- low-density a-SiO2, one H2 molecule: r2SCAN on r2SCAN+rVV10 geometries (remark: not checked against measurements; the glass is a bond-switching model; in some cells the top is approximate, as no saddle converged, or one of the path's saddles is unconfirmed, so the barrier may be too low) median of ETS − E_gas for permeation over 5 cells (TS: highest point of the easiest path through the glass, gas: free-gas reference state) 0.02 eV, median diffusion activation energy ED (5 cells, maximum along the most favourable pathway through the glass, measured from the most stable site) 0.07 eV